Computed values

* AuAlS2 [P42/m]: DFT-PBEsol hole mass (harmonic mean over directions) 0.749 m_e, shear modulus (Hill average) 7.75 GPa, Young's modulus (Hill average) 19.25 GPa, elastic constant C11 15.08 GPa, elastic constant C12 3.05 GPa
* Mg2GeSi2O8 [C2/m]: DFT-r2SCAN (remark: doubtful) hole mass (harmonic mean over directions) 6.240 m_e
* rhodium tribromide (RhBr3) [C2/m], 2D sheet, 4L: HISS (remark: doubtful) hole mass (harmonic mean over directions) 2.211 m_e
* Rh4Bi3PS4 [R3]: WC hole mass (harmonic mean over directions) 0.393 m_e, median energy of the optical transitions 2.082 eV
* KMgSbCl6 [P312]: SCAN+rVV10 (remark: doubtful) hole mass (harmonic mean over directions) 9.256 m_e
* Na8Mo2N4S3O [P1]: DFT-r2SCAN (remark: doubtful) hole mass (harmonic mean over directions) 4.936 m_e
* Rb2ScSbTe4 [P2/m]: DFT (LDA) (remark: doubtful) hole mass (harmonic mean over directions) 0.428 m_e
* SnTeS4 [C2/m], 2D sheet, 1 ML: SG4 hole mass (harmonic mean over directions) 0.486 m_e